Task: estimate the PBEsol+DMFT result for H4Pb2CuO4I2 (P4mm, no. 99).
Answer: long-time d-shell moment in the paramagnet (maximum over sites) 0.866 μB and maximum equal-time d-shell moment 0.942 μB

Q: What does PBEsol+DMFT give for Ni5Cu2Au2 (Immm, no. 71) (+2% biaxial strain parallel to (001), zero out-of-plane strain)?
A: The long-time d-shell moment in the paramagnet (maximum over sites) is 0.376 μB, the maximum equal-time d-shell moment is 1.023 μB and the quasiparticle mass enhancement is 2.553.

Q: What does PBEsol+DMFT give for PdIr3Ge2 (P-6m2, no. 187)?
A: The long-time d-shell moment in the paramagnet (maximum over sites) is 0.018 μB, the maximum equal-time d-shell moment is 0.788 μB and the quasiparticle mass enhancement is 1.003.

Q: What does PBEsol+DMFT give for FePd2Rh (I-4m2)?
A: The long-time d-shell moment in the paramagnet (maximum over sites) is 2.801 μB and the maximum equal-time d-shell moment is 2.963 μB.